According to PET-OMat-S (machine-learned potential), PtNi3AuZn3 [P-4m2] (+1.6% biaxial strain in the (100) plane, other dimensions held) has an energy relative to the unstrained structure of 6.734 meV atom⁻¹ and a mean biaxial stress (tension positive) of 4.768 GPa.

According to DFT (PBEsol), Mo$_{2}$W$_{3}$HfN$_{6}$ [P-3m1] (under an applied pressure of 4 GPa) has an average volume per atom of 10.0 Å³/atom.